## Nb2Ba3S9 in P2_1/c
r2SCAN+rVV10 results
energy above the convex hull: 0.0 meV per atom
atomisation energy per atom: 5.10 eV/atom
D_calc: 4.16 g/cm³

## KSnF3 in P-1
r2SCAN results
shear modulus G: 9.4 GPa
Young's modulus E: 24.3 GPa
Poisson coefficient: 0.29
D_calc: 3.83 g/cm³
K: 18.5 GPa
universal anisotropy index (5G_V/G_R + K_V/K_R − 6): 1.3

## ReBa2LiN4 in P2_1/m
r2SCAN results
Pugh's ratio B/G: 2.11
speed of longitudinal sound waves: 4.13 km s⁻¹
shear sound velocity: 2.23 km s⁻¹
mean acoustic wave velocity: 2.48 km s⁻¹
T_Debye: 286 K
minimum lattice contribution to the thermal conductivity: 0.71 W/(m·K)

## Co5Hf2B4 in Fmmm
r2SCAN results
principal EFG component V_zz at the Hf site: 8.59 ×10²¹ V/m²
Hf-site field-gradient asymmetry parameter: 0.42
size of the Hf NMR quadrupolar coupling C_Q: 700 MHz
maximum hafnium nuclear quadrupole resonance (NQR) frequency: 147 MHz
principal EFG component V_zz at the B site: 1.06 ×10²¹ V/m²
B-site field-gradient asymmetry parameter: 0.81

## Tl2KRb3F6 in C2/m
r2SCAN results
number of electrons in occupied 6p states per Tl atom: 0.5
mean energy of the filled thallium 6p states measured from the valence band edge: -2.46 eV
number of electrons in occupied 2p states per F atom: 5.8
mean energy of the filled fluorine 2p states measured from the valence band edge: -1.99 eV

## In2Rh4NiSc in P4/mmm
r2SCAN results
number of electrons in occupied 5s states per In atom: 1.1
mean energy of the filled indium 5s states measured from the Fermi level: -6.49 eV
number of electrons in occupied 5p states per In atom: 2.2
mean energy of the filled indium 5p states measured from the Fermi level: -3.49 eV

## Ag3PO4 in Pmn21
r2SCAN shifted to the HSE06 gap results
long-wavelength index of refraction: 1.93
clamped-ion dielectric permittivity ε(∞): 3.73
refractive index at a wavelength of 589 nm: 2.01
long-wavelength Δn: 0.037
Δn at 589 nm: 0.062
direct-transition absorption onset at α = 1 × 10⁴ cm⁻¹: 2.58 eV
measured: Ag3PO4 (cubic H2_1, P-43n): refractive index = 1.975 (at 589 nm)

## C6H6N2O2 in P2_1/c
r2SCAN+rVV10 results
electron effective mass: 4.40 m_e

## Rb2MgSe2O6 in R-3m
r2SCAN results
energy above the convex hull: 0.0 meV per atom
atomisation energy per atom: 4.01 eV/atom
D_calc: 4.27 g/cm³

## MgIn2CrF6 in I4/mmm
r2SCAN+U results
total magnetic moment per atom: 0.40 Bohr magnetons per atom

## Pt2Mg3Sc3 in P-62m
r2SCAN results
bulk modulus B_0: 84 GPa

## Ca2Sr2Ba3 in C2/m
r2SCAN results
plasma energy ħω_p: 0.91 eV
RMS Fermi velocity: 1.81 ×10⁵ m/s
electrical resistivity times electron MFP: 125 ×10⁻¹⁶ Ω m²
minimum plasma energy ħω_p: 0.67 eV
highest plasma frequency ω_p in any direction: 1.05 eV
ρ_0λ along the best axis: 93.5 ×10⁻¹⁶ Ω m²

## Sc2AgAl2 in P4/mbm
r2SCAN results
principal EFG component V_zz at the Al site: -1.81 ×10²¹ V/m²
Al-site field-gradient asymmetry parameter: 0.35
size of the Al NMR quadrupolar coupling C_Q: 6.43 MHz
maximum aluminum nuclear quadrupole resonance (NQR) frequency: 1.88 MHz

## Tl2SnCl2F2 in I4/mmm
r2SCAN+rVV10 results
minimum Sn–F interatomic distance: 2.30 Å
minimum Sn–Cl interatomic distance: 2.89 Å
minimum Tl–Cl interatomic distance: 3.03 Å

## Cu2Na2TeO6 in C2/m
HSE06 results
theoretical minimum direct energy gap: 3.98 eV
theoretical fundamental gap including spin–orbit effects: 3.92 eV

## CsNb(PO4)2 in C2/m
r2SCAN results
electron effective mass for density of states calculations: 2.5 m_e
conduction band effective density of states N_c at room temperature: 9.8e+19 cm^-3
CB1–CB2 separation: 0.13 eV
effective hole mass: 5.5 m_e
density-of-states mass m_d* for holes: 8.3 m_e
valence band effective density of states N_v at room temperature: 6e+20 cm^-3

## Tl2Al2O9P2 in P-1
r2SCAN results
⟨V_Bader⟩(Tl): 31.5 Å³
⟨V_Bader⟩(Al): 3.5 Å³
⟨V_Bader⟩(P): 2.7 Å³
⟨V_Bader⟩(O): 17.2 Å³

## Ni2RhPtSi2 in P4mm
r2SCAN results
mean ε2 over 800–2500 nm (interband only, no Drude term): 16

## TiCu2S3 in P2_1/m
r2SCAN+rVV10 results
principal EFG component V_zz at the Ti site: -1.55 ×10²¹ V/m²
Ti-site field-gradient asymmetry parameter: 0.93
size of the Ti NMR quadrupolar coupling C_Q: 9.24 MHz
maximum titanium nuclear quadrupole resonance (NQR) frequency: 1.80 MHz

## Pt2LaCa2 in P2_1/m
r2SCAN results
first-neighbor distance r(Pt–Pt): 2.88 Å
minimum Ca–Pt interatomic distance: 2.94 Å
minimum La–Pt interatomic distance: 2.95 Å

## AuPbAg2Cl6 in P-1
r2SCAN+rVV10 results
magnitude of m_s(Au) with SOC: 0.40 Bohr magnetons

## Mn4Ti3Ge4 in Immm
r2SCAN results
total magnetic moment per atom: 0.85 Bohr magnetons per atom

## Cu2BaF8 in C2
r2SCAN results
principal EFG component V_zz at the Ba site: -4.64 ×10²¹ V/m²
Ba-site field-gradient asymmetry parameter: 0.05
size of the Ba NMR quadrupolar coupling C_Q: 26.5 MHz
maximum barium nuclear quadrupole resonance (NQR) frequency: 13.2 MHz
principal EFG component V_zz at the Cu site: -25.7 ×10²¹ V/m²
Cu-site field-gradient asymmetry parameter: 0.03

## C6H5NO7PbS in P-1
r2SCAN+rVV10 results
ΔE(VB1–VB2): 0.35 eV

## Cu3Ba2O4Cl2 in I4/mmm
r2SCAN results
elastic modulus c11: 181 GPa
elastic modulus c12: 76.5 GPa
elastic modulus c13: 30.0 GPa
elastic modulus c33: 39.5 GPa
elastic modulus c44: 15.8 GPa
elastic modulus c66: 34.8 GPa

## Ag2Mg7La3 in R-3m
r2SCAN results
ħω_p (intraband, unscreened): 3.31 eV
smallest principal Drude plasma energy ħω_p: 3.18 eV
lowest plasmon frequency: 9.77 eV
−ε′/ε″ (633 nm): 0.72
solar absorptance of an opaque sample: 32 %
light transmittance τ_v of a 10 nm layer: 30 %

## PdCo3 in I4/mmm
r2SCAN results
first-neighbor distance r(Co–Co): 2.56 Å
minimum Co–Pd interatomic distance: 2.56 Å

## AlMoNbTi in F-43m
r2SCAN results
solar absorptance of an opaque sample: 40 %
light transmittance τ_v of a 10 nm layer: 18 %
mean ε2 over 800–2500 nm (interband only, no Drude term): 55

## Ti8PdSi2Bi4 in I-42m
r2SCAN results
Fermi-level density of states g(E_F) in the presence of SOC: 0.73 per eV per atom

## Ag5SrF8 in I-4m2
HSE06 results
maximum absolute site-projected moment within Ag spheres: 0.55 Bohr magnetons

## Sc2GeN in R-3m
r2SCAN results
number of electrons in occupied 2p states per N atom: 4.2
mean energy of the filled nitrogen 2p states measured from the Fermi level: -4.26 eV

## VK3Si2O7 in Cmcm
r2SCAN+U shifted to the HSE06 gap results
direct-transition absorption onset at α = 1 × 10⁴ cm⁻¹: 4.74 eV
theoretical offset of the absorption onset above the band gap: 1.64 eV
direct-transition absorption onset at α = 10 × 10⁴ cm⁻¹: 5.36 eV
absorption coefficient at 589 nm from direct transitions: 0.00 per μm
η_max of an ideal 0.5 μm thick solar cell (direct transitions only): 0.2 %